Calculated properties

| Formula | Space group | System | Functional | Remark | Result | expt. |
|---|---|---|---|---|---|---|
| ScGe3 | Cmcm, orthorhombic | neutral nitrogen in an interstitial position (N_i), 32-site supercell | DFT (PBEsol) | - | density of electronic states g(E) within roughly 0.4 eV on either side of the Fermi level 0.325 states/eV per atom | - |
| yttrium fluoroselenide | P4/nmm, tetragonal | neutral yttrium vacancy defect (Vac_Y), 24-site supercell | MS-B86bl | doubtful | M_tot per cell 0.001 μ_B; highest spin moment of any atom 0.001 μ_B | - |
| In3GaPSb3 | R3m, rhombohedral | - | r2SCAN meta-GGA | - | mean atomic volume 31.2 Å³ per atom | - |
| pyrite-type GeN2 | - | (001) facet, 9.4 Å thick film | revTPSS | doubtful: it includes the strain energy of another functional's geometry | surface energy γ 1.75 J/m² | - |
| Zr5C3Sn2 | C2/m, monoclinic | sulfur incorporated on the carbon sublattice (S_C) (site 2 of 2), substitution level 1/9 | DFT-LDA | doubtful: it includes the strain energy of another functional's geometry | energy of substitution -0.93 eV | - |
| MnFeGe | Pmmn, orthorhombic | (010) facet, 3.8 Å thick film | DFT-LDA | - | highest spin moment of any atom 3.397 μ_B | - |
| Hf3Se2 | I4/mmm, tetragonal | isolated sheet, layer count 2 | r2SCAN+D3(BJ) | - | energy of cleavage 0.63 J/m² | - |
| Sr3SeTe2 | Immm, orthorhombic | (100) facet, 9.1 Å thick film | HSEsol | - | calculated smallest direct gap 2.571 eV | - |
| CaPd2PAs | I4mm | (100) surface, 4.2 Å film | r2SCAN meta-GGA | - | surface energy γ 0.90 J/m² | - |
| LiCu2TaS4 | P-42m, tetragonal | - | WC | - | mean atomic volume 22.8 Å³ per atom | - |
| SrIn2SnO6 | R-3 | (11-20) surface, 11.1 Å film | DFT-LDA | - | electron affinity 5.02 eV | - |
| Ir5Pt | P4/mmm, tetragonal | (101) facet, 10.6 Å thick film | MS-PBEl | - | vacuum work function 5.06 eV | - |
| B20 CoSi | P213 | Hf substituting for Co, 6.25% Hf | r2SCAN meta-GGA | - | unit-cell parameter a 4.452 Å; average distance from the dopant site to its 13 nearest neighbors 2.642 Å; change in average atomic volume 4.810 % | - |
| Ba3Sr3Ca8 | P-1 | neutral Ba vacancy (next to 2 Ba, 6 Ca and 4 Sr), 28-atom cell | HSE06 hybrid DFT | - | density of electronic states g(E) within roughly 0.4 eV on either side of the Fermi level 1.070 states/eV per atom | - |
| Sc2Au4ZnGa | R-3m | (11-20) surface, 6.9 Å film | DFT (PBEsol) | doubtful | density of electronic states g(E) within roughly 0.2 eV on either side of the Fermi level 0.484 states/eV per atom | - |
| UPt | R-3m | (11-20) surface, 4.3 Å film | HSE06 hybrid DFT | - | calculated band gap 0.00 eV | bulk UPt (phase not stated): band gap = 0 eV (a metal, no gap) |